compound  space group  system  theory  WF [eV]
(121) orthorhombic NbNi$_4$ surface  Imma  no spin  DFT (r2SCAN)  4.77